Simulation summary

1. acid dissociation [Ca(C2HO4)(H2O)6]⁺ ⇌ [Ca(C2O4)(H2O)6] + H⁺ in water, ligand, in any protonation state: oxalate: PBE0-D3(BJ)/SMD//B3LYP-D4 with no outer waters and a literature proton hydration energy (remark: the same calculation in ωB97M-V/SMD missed its lab check; the method's mean absolute error on like measurements is 4.1 log units) pKa value at 25 °C 4.9
2. acid dissociation [B(C6H5O2)(OH)2] ⇌ [B(C6H4O2)(OH)2]⁻ + H⁺ in water, ligand, in any protonation state: catecholate: r2SCAN-D4/SMD//B3LYP-D4 with no outer waters and a literature proton hydration energy (remark: the same calculation in ωB97M-V/SMD missed its lab check; the method's mean absolute error on like measurements is 4.0 log units) pKa value at 25 °C 2.4
3. the aqueous equilibrium [Mg(HSO4)(H2O)5]⁺ ⇌ [Mg(SO4)(H2O)5] + H⁺, ligand, in any protonation state: sulfate: r2SCAN-D4/SMD//B3LYP-D4 with no outer waters and a literature proton hydration energy (remark: the same calculation in ωB97M-V/SMD missed its lab check; the method's mean absolute error on like measurements is 4.0 log units) pKa value at 25 °C -1.3
4. formation of neutral [Ba(C2H3O2)(OH)(H2O)5] from [Ba(C2H3O2)(H2O)8]⁺ in aqueous solution with release of H⁺ and 2 H2O, ligand, in any protonation state: acetate: ωB97M-V/SMD//B3LYP-D4 with 12 explicit outer waters (remark: this method missed its lab check; the method's mean absolute error on like measurements is 1.6 log units) pKa value at 25 °C 14.7, ΔrG° at 25 °C 83.9 kJ/mol